- the reaction Co(iPr-dad)2* → Co(CH3CH(CH3)NCHCNCH(CH3)CH3)(iPr-dad)* + H* on Co/Si-terminated CoSi(100) precovered with 0.6 iPr-dad per nm², 1.56 nm² cell, iPr-dad: 1,4-diisopropyl-1,4-diazabutadiene: harmonic transition-state theory on RPBE//rev-vdW-DF2 (remark: any barrier to entering the layer is left out; may be too fast, as any rise to the separated fragments isn't counted) log10 of the reactive sticking probability at 300 °C, assuming no blocking by the layer -21.3
- reaction HI* → H* + I* on Ru(0001) precovered with 1.9 (EtCp) per nm², supercell area of 1.59 nm²: harmonic transition-state theory on optB88-vdW//rev-vdW-DF2 (remark: the same calculation in rev-vdW-DF2 missed its lab check on clean surfaces' barriers; any barrier to entering the layer is left out) log10 of the reactive sticking probability at 300 °C, assuming no blocking by the layer 0.0
- dissociation of adsorbed CH3CH(CH3)OH into adsorbed CH3CH(CH2)OH and H on Cl-precovered Rh(111) (6.0 Cl atoms per nm²), supercell area of 1.01 nm²: harmonic transition-state theory on r2SCAN+rVV10//rev-vdW-DF2 (remark: the same calculation in rev-vdW-DF2 missed its lab check on clean surfaces' barriers; any barrier to entering the layer is left out; the slab's lower magnetic state isn't used; may be too fast, as any rise to the separated fragments isn't counted) log10 of the reactive sticking probability at 300 °C, assuming no blocking by the layer -2.1
- the reaction Ni(tmeda)Cl2* → Ni(CH3N(CH2)CH2CH2N(CH3)CH3)Cl2* + H* on Ni/Si-terminated NiSi(111) precovered with 7.8 Ni per nm², 1.54 nm² cell, tmeda: tetramethylethylenediamine: harmonic transition-state theory on r2SCAN+rVV10//rev-vdW-DF2 (remark: the same calculation in rev-vdW-DF2 missed its lab check on clean surfaces' barriers; may be too fast, as any rise to the separated fragments isn't counted; may be bound too weakly, as this method favours another spin) log10 of the probability of reaction per surface impingement from the gas at 300 °C 0.0
- elementary step MoOCl3* → MoCl3* + O* on C2H5-covered Mo(110) with 3.6 preadsorbed C2H5 per nm², supercell area of 1.12 nm²: harmonic transition-state theory on r2SCAN+rVV10//rev-vdW-DF2 (remark: the same calculation in rev-vdW-DF2 missed its lab check on clean surfaces' barriers; the layer rearranges into a higher form than its reference, and a lower one may exist; only an estimate, as no saddle converged; may be too fast, as any rise to the separated fragments isn't counted) log10 of the reactive sticking probability at 300 °C, assuming no blocking by the layer 0.0
- reaction MoH2Cp2* → MoH2(cyclo[CCHCHCHCH])(Cp)* + H* on Si-terminated tetragonal MoSi2(112) precovered with 4.8 I per nm², supercell area of 1.65 nm²: harmonic transition-state theory on RPBE//rev-vdW-DF2 (remark: the surface itself rearranges; the layer rearranges into a higher form than its reference, and a lower one may exist; any barrier to entering the layer is left out; may be too fast, as any rise to the separated fragments isn't counted) log10 of the reactive sticking probability at 300 °C, assuming no blocking by the layer -32.0
- dissociation of adsorbed IrH(CO)4 into adsorbed Ir(CO)4 and H on O-precovered Ir(111) (7.8 O atoms per nm²), supercell area of 1.03 nm²: harmonic transition-state theory on optB88-vdW//rev-vdW-DF2 (remark: the same calculation in rev-vdW-DF2 missed its lab check on clean surfaces' barriers; the layer rearranges into a higher form than its reference, and a lower one may exist; may be too fast, as any rise to the separated fragments isn't counted) log10 of the reactive sticking probability at 300 °C, assuming no blocking by the layer 0.0
- decomposition of Si2H6* to SiH3SiH2* + H* on Ru/Si-terminated RuSi(110) in the CsCl structure type, preloaded with 13.4 O/nm², supercell area of 0.97 nm²: harmonic transition-state theory on RPBE//rev-vdW-DF2 (remark: the layer has a lower arrangement that the search missed; the saddle has no imaginary mode on a rigid slab; the surface itself rearranges; may include a further rebuilding of the surface; any barrier to entering the layer is left out; DFT didn't follow the whole path) log10 of the reactive sticking probability at 300 °C, assuming no blocking by the layer -12.2
- reaction Ru(dmbd)(CO)3* → Ru(CH3C(CH2)C(CH2)CH2)(CO)3* + H* on Al-terminated RuAl(100) precovered with 22.3 Ru per nm², 1.61 nm² cell, dmbd: 2,3-dimethylbutadiene: harmonic transition-state theory on optB88-vdW//rev-vdW-DF2 (remark: the same calculation in rev-vdW-DF2 missed its lab check on clean surfaces' barriers; the search may have missed a lower arrangement of the layer; may be too fast, as any rise to the separated fragments isn't counted) log10 of the probability of reaction per surface impingement from the gas at 300 °C 0.0